Calculated properties

C on O's site next to Ta on Hf's site in monoclinic HfO2 [P21/c] (charge -2, spin 1/2, on the O site with 4 Hf at a mean 2.20 Å, about C1 symmetry, nucleus: Hf with 6 O at 2.06 to 2.27 Å and 1 C at 2.19 Å, 3.42 Å from the atom with the most spin) was studied in DD-PBE0 on HSE06 geometries (remark: hardly checked against measurements for such a metal; the isotropic part lacks core polarization), where its isotropic ¹⁷⁷Hf hyperfine coupling a equals 11.8 MHz and its axial ¹⁷⁷Hf hyperfine coupling b (A∥ = a + 2b) equals -0.98 MHz.